Calculated properties

molybdenite (moly disulfide) (P63/mmc)
functional: HSE06
calculated Eg: 1.44 eV

rhombohedral In3PbRb3O8 (R-3m)
functional: HSE06
calculated Eg: 3.04 eV

InThNS2 (P4/nmm)
functional: HSE06
calculated Eg: 1.19 eV

rhombohedral BiY3O6 (R-3)
functional: HSE06
calculated Eg: 3.84 eV

orthorhombic BeCs2SiS4 (Fddd)
functional: HSE06
calculated Eg: 4.42 eV

Ba2MnSe4 (Pnma)
functional: HSE06
calculated Eg: 0.00 eV

Sr3RhN3 (P63/m)
functional: HSE06
calculated Eg: 0.09 eV

triclinic InCuCsBr6 (P1)
functional: HSE06
calculated Eg: 1.95 eV

tetragonal Pd8Rh (I4/mmm)
functional: r²SCAN
calculated Eg: 0.00 eV

tetragonal GaAu2AgTe4 (I-42m)
functional: HSE06
calculated Eg: 0.00 eV

monoclinic CuTlCsCl6 (C2)
functional: r2SCAN+rVV10
calculated Eg: 1.25 eV

tetragonal Ca2TeSe (P4/mmm)
functional: r2SCAN+rVV10
calculated Eg: 2.08 eV

AgAlO2 (Pna21)
functional: HSE06
calculated Eg: 2.39 eV
observed: band gap 2.95 eV (orthorhombic β)

BaZn2Sn2 (I4/mmm)
functional: r²SCAN
calculated Eg: 0.00 eV

monoclinic V2P3O10 (P21/m)
functional: HSE06
calculated Eg: 1.63 eV

orthorhombic La2Si3 (Cmcm)
functional: r²SCAN
calculated Eg: 0.00 eV

monoclinic AcY2Na3S6 (C2/m)
functional: HSE06
calculated Eg: 3.43 eV

monoclinic Sc4Se3S2 (C2/m)
functional: HSE06
calculated Eg: 0.00 eV

Al(SO4)(OH) (C2/c)
functional: HSE06
calculated Eg: 8.11 eV

orthorhombic Zn2CuCa6 (Immm)
functional: r²SCAN
calculated Eg: 0.00 eV

triclinic Fe3Ba3N5 (P-1)
functional: HSE06
calculated Eg: 0.40 eV

tetragonal ZrRb4S4 (P42/nmc)
functional: HSE06
calculated Eg: 4.15 eV

rhombohedral NpSc3Li4Se8 (R-3m)
functional: HSE06
calculated Eg: 1.44 eV

monoclinic PtMgSi2 (P21/m)
functional: r²SCAN
calculated Eg: 0.00 eV

Ca2RhGa2 (C2/m)
functional: r²SCAN
calculated Eg: 0.00 eV

trigonal Bi2PrLi3 (P-3m1)
functional: HSE06
remark: 4f levels left out
calculated Eg: 0.00 eV

Cs3InPu2Br9 (C2/m)
functional: HSE06
calculated Eg: 0.00 eV

monoclinic C18H14N4OS (P21)
functional: HSE06
calculated Eg: 3.44 eV

rhombohedral Pu3AlCs2O12 (R-3m)
functional: HSE06
calculated Eg: 2.60 eV

monoclinic VAc2CaO6 (P21/c)
functional: HSE06
calculated Eg: 2.82 eV

orthorhombic PdSr2O3 (Immm)
functional: HSE06
calculated Eg: 2.04 eV

NaPuMoO4(SO4) (I-4)
functional: r2SCAN+U
calculated Eg: 1.34 eV